rev-vdW-DF2 predicts that the band of the rock of CH3 bonded to N (the 2nd highest in wavenumber of 4 such; one mode per cell) at the reacting site after the step Hf-O-H* + SiH(NMe2)3 → Hf-O-SiH(NMe2)2* + HNMe2 (earlier: HfCl4 binds at O-H and loses Cl as HCl, then H2O replaces the grafted group's Cl with OH, releasing HCl (three times)) on (101)-oriented alpha-cristobalite SiO2 with 4.9 Q3 Si-OH surface sites per nm² (A_cell = 1.6 nm²) (remark: not checked against measurements; the product may have lower forms) has an infrared band strength per cell for out-of-plane polarisation of 4.6 km/mol.